Calculated properties

formula	system	functional	remark	reaction energy ΔE at the best site sampled, with reactants and products at infinite separation [eV]
hydroxylated α-cristobalite SiO2(101) (single silanols, 4.9 OH/nm²)	reaction O-AlBr2* + NH3 → O-AlBr(NH2)* + HBr (co-reactant's ligand exchange; following O-H* + AlBr3 → O-AlBr2* + HBr; the grafted Al is bonded to one O and one OH of the surface), 1.63 nm² cell	HSE06-D3(BJ)//r2SCAN+rVV10	not checked against measurements	0.75